[HSE06] bixbyite In2O3 [Ia-3], interstitial O, charge +1, spin 1/2, about C1 symmetry, nucleus: In with 6 O at 2.08 to 2.26 Å, 2.18 Å from the atom with the most spin: e²Qq/h of ¹¹⁵In = 222 MHz, nuclear quadrupole coupling asymmetry η = 0.41, Voronoi spin population of the atom = -0.003 electrons, s contribution to the site's PAW-sphere spin magnetisation = -0.002 electrons, p-orbital spin population in the atom's PAW sphere = -0.003 electrons
[r2SCAN on HSE06 geometries] InGaZnO₄ [P2/m, monoclinic], defect pair of a native oxygen interstitial and a tin substitutional on gallium, Ga and Zn ordered in rows, charge 0, spin 1/2, about C1 symmetry, nucleus: In with 6 O at 2.14 to 2.22 Å, 4.04 Å from the atom with the most spin (remark: this charge is never the stable one): e²Qq/h of ¹¹⁵In = 153 MHz, Voronoi spin population of the atom = 0.001 electrons